According to PBEsol+D3, ordered In₀.₅Ga₀.₅Sb in No. 156 has a lowest zone-center optical phonon frequency (negative if imaginary) of 29.34 1/cm. At the HSE06 level, In₂AlAs₃ (indium aluminum arsenide) in No. 156 shows a calculated min. direct gap of 0.869 eV. According to PBE, ordered Sn₀.₂₅Si₀.₂₅Ge₀.₅ in No. 115 ((100) biaxial strain, ε_∥ = +1.5%, ε_⊥ = 0) has a density of states within about 0.2 eV of the Fermi energy of 0.037 states/eV per atom, an E_strain of 4.609 meV per atom and an average in-plane normal stress (+ tensile, − compressive) of 1.961 GPa. According to LDA, zinc-blende GaN in F-43m has a conduction-band effective mass of 0.17 m0. In the lab, it shows an electron mass of 0.15 m_e (zincblende).